Within r²SCAN on HSE06 geometries, the oxygen-arsenic pair (O(As)–As(Ga)) in gallium arsenide (charge 0, spin 1/2, about C3v symmetry, nucleus: As with 4 Ga at 2.45 to 2.48 Å, 8.31 Å from the atom with the most spin, mean of 6 alike) (remark: this charge is never the stable one; the cell is far too small for this state; the sign means little, as η is near 1) is found to have a ⁷⁵As nuclear quadrupole coupling constant of 10.4 MHz.